(111) Mg<sub>6</sub>Si<sub>2</sub>N surface in Fm-3m, 4.9 Å slab
functional: DFT (PBEsol)
remark: doubtful
density of states within about 0.2 eV of the Fermi level: 0.418 states/eV per atom

NiBiTe in P3m1, (11-20) surface, 12.0 Å film
functional: DFT-LDA
density of states within about 0.2 eV of the Fermi level: 0.437 states/eV per atom

FeCoSn<sub>4</sub> in I422
functional: DFT (r2SCAN)
density of states within about 0.2 eV of the Fermi level: 0.502 states/eV per atom
spin polarisation near the Fermi level: -15.71 %
largest spin moment on one atom: 2.519 μB

SrPt<sub>2</sub>ZnGe, (100)-oriented film, ≈9-Å-thick layer with the outermost Pt substituted by Pd, indices in the ordered crystal's lattice basis
functional: HSE12s
remark: doubtful
density of states within about 0.2 eV of the Fermi level: 0.377 states/eV per atom